First-principles data

With r²SCAN with HSE06 band edges, we obtain for MgRh on α-Ga2O3(0001) (remark: this method failed its lab check) a Schottky barrier height for electrons of 0.47 eV and a Schottky barrier height for holes of 4.15 eV.
With r²SCAN+rVV10 with HSE06 band edges, we obtain for orthorhombic Si2N2O(110) with a hexagonal Zr(10-10) overlayer (remark: this method failed a lab check: a barrier's change between two metals on one substrate) a Schottky barrier height for electrons of 3.22 eV and a Schottky barrier height for holes of 3.43 eV.